We ran HSE06@PBE on ordered CdSe0.25Te0.75 (No. 25) (ε_biax = -1.5% in the (100) plane) and found that its calculated bandgap is 1.2 eV.
We ran SCAN on Al4PAsSb2 (No. 160) and found that its calculated bandgap is 0.7 eV.